First-principles data

Q: What does DFT (LDA) give for cubic Ta3WC4 in Pm-3m, cubic (remark: doubtful: it includes the strain energy of another functional's geometry)?
A: The enthalpy of mixing ΔH_mix from the Fm-3m end members TaC and WC is 8.970 meV per atom.